First-principles data

Calculations on the reaction OH* + H2O2 → OOH* + H2O (surface group's replacement) on hydroxylated α-Al2O3(0001) with 15.3 bridging OH per nm² (in-plane supercell area of 1.37 nm²) with r2SCAN+rVV10 (remark: so low a frequency is only rough) yield a lower bound for the imaginary frequency ν‡ at the saddle point of 161 cm⁻¹.
Calculations on a Pd-on-Mg substitution (Pd_Mg) in MgO (magnesium oxide) (overall spin moment 1 μB when the defect charge is +1, 2 μB when it is 0) with DD-r2SCAN yield a (+1/0) donor level above the valence band of 2.90 eV and a (+1/0) donor level below the conduction band of 5.72 eV.
With DFT (r2SCAN), we obtain for an O atom (bonded to 2 In, 1 Ga and 1 Zn; 2.75 Å from the defect) at an O vacancy holding one H (charge -1; as H on metal; the missing O was bonded to 2 In and 1 Ga; nearest metals Ga at 2.0 Å, In at 2.4 Å, In at 2.4 Å, Zn at 3.1 Å and Ga at 3.1 Å) in amorphous mixed oxide of indium, gallium and zinc in the atomic proportions 2:1:3 (remark: not checked against measurements; a learned potential made the glass; it may ionize in a larger cell; metals trap two of the electrons, and in HSE06 such forms are almost never as stable as charge +1; includes a lasting rearrangement of the glass; without the cell's charged background, about 0.2 eV higher per unit of positive charge; with the core hole its sign may differ) an O 1s BE shift (initial state only) vs. mean O BE of the defect-free film of -0.35 eV and an initial-state O 1s core-level binding energy shift relative to the same atom in the defect-free structure of 0.15 eV.
With r2SCAN+rVV10//rev-vdW-DF2, we obtain for SiCl3F* → SiCl3* + F* on Co/Si-terminated CoSi2(110) (remark: not checked against measurements) an energy change of the surface reaction, each species adsorbed on its own of -0.63 eV.
Calculations on Ru(tmm)(CO)3 adsorbed on Al-terminated RuAl(100) precovered with 3.1 CH3CH(CH2)CH3 per nm² (1.61 nm² cell, tmm: trimethylenemethane) with RPBE//rev-vdW-DF2 (remark: the same calculation in rev-vdW-DF2 missed its lab check on clean surfaces) yield an energy of adsorption (negative = exothermic) of 1.55 eV and a change in E_ads with respect to the pristine surface (positive = less strongly bound) of 1.80 eV.
With r2SCAN+rVV10, we obtain for the band of the bend of OH bonded to Si (the higher in wavenumber of 2 such; one mode per cell) at the reacting site after the step O-H* + SiMe3(OMe) → O-SiMe2(OMe)* + CH4 on a-SiO2 (4.1 OH/nm²) (in-plane cell area of 1.5 nm²) (remark: not checked against measurements; one small patch, and a learned potential made the glass; the product may have lower forms) an IR band intensity per simulation cell (electric field along the surface normal) of 55 km/mol.
Calculations on RP-phase Sr4Zr3O10 (P21/c phase, (001) film, biaxial strain of +2%) with r2SCAN+rVV10 (remark: not checked against measurements; the Ruddlesden-Popper cell can't hold tilts that may lower it) yield an effective coordination number of Zr of 6, a maximum Zr displacement from the ideal position of 0.12 angstrom and a maximum O displacement from the ideal position of 0.47 angstrom.
Calculations on a vanadium interstitial in Ge (germanium) (at the measured lattice, charge +1, spin 2, about Td symmetry, nucleus: Ge with 4 Ge at 2.45 Å, 6.33 Å from the atom with the most spin, mean of 24 alike) with PBEsol on HSE06 geometries (remark: not a gapped ground state in this method) yield a Voronoi spin population of the atom of 0.006 electrons.
With PBEsol ΔSCF on r2SCAN+rVV10 geometries, we obtain for a C atom (bonded to H, 2 C and Ru; one of 5 alike) of intact adsorbed RuCp2 on clean Mo(110) surface (adsorption density 0.89 nm⁻²) (remark: not checked against measurements; partly dissociated, with a bond stretched by over 18%) an EB(C 1s) + Φ(adsorbate-free surface) − EB(C 1s, C bonded to H, 2 C and Ru in RuCp2 gas) of -0.74 eV.
With PBE0-D3(BJ)//ωB97X-D3(BJ), we obtain for the gas-phase dissociative electron attachment e⁻ + SbH2(NEt2) → SbH2 + NEt2⁻ (remark: not checked against measurements) a thermochemical threshold at 0 K of 1.30 eV.
With PBE0-D3(BJ)/SMD//B3LYP-D4, we obtain for the aqueous cleavage of the In-N bond of In(OH)2(H2O)-NHIn(OH)2(H2O) (a cluster model of InN) by OH⁻ (3 further explicit waters, etchant at 1 mol/L, hydrolysis) (remark: this method missed its lab check; the metal has fewer neighbors than in many solids, so may react far more easily than its film; the metal may hold too few waters; ωB97M-V's barriers on metals are below measured ones; forms with a further bridge, which can be much lower, were left out) a free energy of activation ΔG_act (25 °C, max. rise from reactants or any prior minimum) of 62.0 kJ mol⁻¹ and a log10 of the reaction rate per bond in 1/s from the Eyring equation at 25 °C with 1 M etchant of 1.9.
Calculations on a S–Nb defect pair (S_O–Nb_Hf) in monoclinic hafnium oxide (No. 14) (charge -1, spin 1, on the O site with 3 Hf at a mean 2.08 Å, about C1 symmetry, nucleus: O with 3 Hf at 2.12 to 2.23 Å and 1 Nb at 2.24 Å, 2.24 Å from the atom with the most spin) with DD-PBE0 on HSE06 geometries yield a Fermi contact hyperfine coupling a_iso of ¹⁷O of 1.30 MHz, an anisotropic ¹⁷O hyperfine coupling constant b (A∥ = a + 2b) of 1.61 MHz, a ¹⁷O quadrupole coupling constant of -1.47 MHz and a Voronoi spin population of the atom of 0.056 electrons.